1. BeSn$_2$N$_2$ [P2$_1$2$_1$2$_1$]: r2SCAN net magnetization 0.00 Bohr magnetons per atom
2. (100) FeAg surface [P4/mmm]: r2SCAN workfunction 4.11 eV
3. Fe$_3$Zn$_3$Ge$_4$ [Im-3m]: r2SCAN average volume per atom 15.5 A^3/atom
4. Sc$_2$IrO$_6$ [P321]: r2SCAN largest atomic magnetic moment 1.14 μB, μ_0M_s 0.00 T, energy gain of the FM state over the most stable alternative spin configuration -54.3 meV per magnetic atom
5. SiNBr [P2$_1$/c]: G0W0 with spin-orbit coupling computed band gap 6.73 eV
6. Li$_5$BeMn$_2$N$_3$S [Pc], transition: Néel: HSE06 fit to orders, Monte Carlo Néel temperature from HSE06 energy mapping 1040 K
7. α-AlF$_3$: diffusion Monte Carlo on cohesion (with LDA's fixed nodes, against r2SCAN) DMC correction to the cohesive energy 0.03 eV atom⁻¹
8. NbNiAs [Pnma], (111) surface, no spin: PBEsol specific surface energy 1.87 J/m^2
9. ZnAl$_2$Si$_2$ [Cmcm]: r2SCAN average volume per atom 17.7 A^3/atom
10. Li$_5$CoO$_4$ [Aea2]: r2SCAN+U average volume per atom 9.5 A^3/atom
11. NiCr$_2$ZrO$_6$ [R3]: r2SCAN+U largest atomic magnetic moment 2.44 μB, μ_0M_s 0.44 T, energy gain of the FM state over the most stable alternative spin configuration -45 meV per magnetic atom
12. YMgAuO$_3$ [R3m]: r2SCAN average volume per atom 14.8 A^3/atom
13. SrCu$_2$F$_6$ [C2/m]: r2SCAN net magnetization 0.00 Bohr magnetons per atom
14. WNiB [Pnma]: r2SCAN average volume per atom 10.2 A^3/atom
15. Mn$_3$GaB [Pm-3m]: r2SCAN D$_{calc}$ 6.23 g cm⁻³, E$_{compound}$ − E$_{competing}$ phases 158 meV atom⁻¹, cohesive energy 3.89 eV atom⁻¹, density of states at the Fermi level 0.40 per eV per atom
16. ZnMoO3 [C2/c]: r2SCAN+U average volume per atom 11.2 A^3/atom
17. MgV3Si2O8 [Cmcm], (010) surface: r2SCAN+U (remark: may be polar) specific surface energy 1.66 J/m^2
18. K$_3$TlTi$_2$Nb$_2$Te$_8$ [P-3m1]: r2SCAN (remark: the magnetic order is undecided) largest atomic magnetic moment 0.91 μB, μ_0M_s 0.05 T, abs((N_↑ − N_↓)/(N_↑ + N_↓)) at E$_F$ 60 %, energy gain of the FM state over the most stable alternative spin configuration 0.0 meV per magnetic atom
19. Y$_7$B$_3$ [Cmcm]: r2SCAN average volume per atom 23.9 A^3/atom
20. BaBiSnF$_7$ [Pca2$_1$]: r2SCAN net magnetization 0.00 Bohr magnetons per atom
21. WO$_2$ [Pbcn]: r2SCAN+U formation energy -1.94 eV atom⁻¹ [measured: WO2 (P21/c): formation enthalpy -562.8 kJ/mol]
22. FeTiO3F [P21]: r2SCAN+U energy of the lowest non-altermagnetic order relative to the lowest altermagnetic order -2.8 meV per magnetic atom
23. Li$_2$MnNb$_2$O$_5$ [R3m]: HSE06 formation energy -2.32 eV atom⁻¹
24. GeMo$_2$N$_4$ [I-4m2]: r2SCAN average volume per atom 10.8 A^3/atom